DFT results

r²SCAN+D3(BJ) run on CBr3F3Ge (C2/m) finished: E_form = -1.28 eV per atom
SevenNet-0 (machine-learned potential) run on K₂BaPtO₄ (I4̄m2) finished: volume = 18.7 Å³/atom
PBEsol run on VS₂H (R3m) finished: calculated band gap = 0.83 eV
LDA run on MnPd₄ (P1̄), uniaxial [010] strain of -0.5% finished: DOS within ~0.4 eV of E_F = 1.122 states/eV per atom, largest on-site spin moment = 3.807 μ_B
EAM (force field) run on FeCo5Pd (R3m), -1.6% uniaxial strain along [11-20] finished: volume = 11.8 Å³/atom
PBEsol run on Co2NiIn3 (P4/mmm) finished: E_form = 0.01 eV per atom
GLLB-SC run on C₄F₆ (R3̄m) finished: calculated E_g (direct) = 9.453 eV
r2SCAN run on KNp₂S₆ (Immm) finished: spin polarization near the Fermi level = 100 %, largest on-site spin moment = 3.301 μ_B
HLE17 run on Cs2Hg2S3 (C2/m) (remark: doubtful) finished: hole effective mass (harmonic mean over directions) = 1.036 m_0
SevenNet-0 (machine-learned potential) run on Co8Fe4SnSi3 (Pm-3m) finished: minimum optical phonon frequency ω_min at the Γ point (imaginary modes negative) = 62.12 cm^-1
HSE06 run on HfCr₆P₄ (P6̄m2) finished: minimum optical phonon frequency ω_min at the Γ point (imaginary modes negative) = -59.96 cm^-1
optB88-vdW run on Ca2PdAu3Cd2 (P3m1), on the lattice of Ca2PdAu3In2 finished: DOS within ~0.2 eV of E_F = 0.368 states/eV per atom
r²SCAN-L run on PdPtNi6 (P-6m2), spins ferromagnetic finished: DOS within ~0.2 eV of E_F = 1.793 states/eV per atom, spin polarization near the Fermi level = -82.36 %, largest on-site spin moment = 0.731 μ_B
MACE-MPA-0 (machine-learned potential) run on NaBaOH (P4/nmm) (remark: without LO-TO splitting) finished: highest-frequency Γ mode without LO–TO splitting = 1062 cm^-1
r2SCAN run on NaPdSb (P6₃/mmc) finished: calculated band gap = 0.00 eV
r2SCAN run on Sc₂CuC₂ (C2/m) finished: a = 10.33 angstrom, cell length b = 4.679 angstrom, lattice parameter c = 6.572 angstrom, ρ_calc = 4.278 g cm⁻³, avg. NN distance r_NN = 2.036 angstrom, cell angle beta (conventional cell) = 119.8 deg
MACE-MPA-0 (machine-learned potential) run on TiMnRu2 (P4/mmm) finished: minimum optical phonon frequency ω_min at the Γ point (imaginary modes negative) = 146.0 cm^-1
PBEsol run on Hf₄CdC₂As (P6̄m2) finished: E_form = -0.82 eV per atom
LDA run on Cd₅BeSSe₅ (P3m1) finished: E_form = -0.51 eV per atom
optB88-vdW run on MgBi₂Te₄ (R3̄m) finished: hole effective mass (harmonic mean over directions) = 0.171 m_0
r2SCAN run on Hg₅CdS₃Se₃ (P3m1) finished: volume = 27.8 Å³/atom
GW (G₀W₀@r²SCAN) run on Ba₄Hf₃Se₁₀ (I4/mmm) finished: calculated band gap = 0.96 eV
vdW-DF-cx run on NiN₄H₆O₄ (C2/m) (remark: doubtful) finished: hole effective mass (harmonic mean over directions) = 6.155 m_0
PET-OMAD-S (machine-learned potential) run on In₃Al₅P₆As₂ (R3m) finished: K_0 = 71 GPa
HSE06 run on RhPdBi (P4/nmm) finished: E_form = -0.38 eV per atom
SevenNet-0+D3(BJ) (machine-learned potential) run on CSe₂ (Pbcn) (remark: doubtful: it relaxed to a cell whose proportions differ from the given one's by over 8%) finished: volume = 31.9 Å³/atom
HISS run on Ti₂Sn (P6₃/mmc), uniaxial strain ∥ [112̄0]: +3%, transverse dimensions constant finished: strain energy per atom = 12.17 meV atom⁻¹, axial stress under uniaxial loading (tensile positive) = 7.020 GPa
LDA (VWN) run on Sc₂InSe (R3m) finished: DOS within ~0.2 eV of E_F = 0.694 states/eV per atom, mean Fermi speed = 3.264 10⁵ m/s
PBEsol run on B2 CdO finished: DOS within ~0.2 eV of E_F = 0.293 states/eV per atom, mean Fermi speed = 1.596 10⁵ m/s
SOGGA run on MnFe₅Ni₂ (P4/mmm) finished: DOS within ~0.4 eV of E_F = 1.301 states/eV per atom, spin polarization near the Fermi level = -30.11 %, largest on-site spin moment = 2.647 μ_B
PET-MAD-S 1.6 (machine-learned potential) run on In₃GaAl₂As₅P (Cm) finished: E_form = -0.46 eV per atom
GFN1-xTB (tight binding) run on TaNb₆ (I4/mmm) finished: K_0 = 110 GPa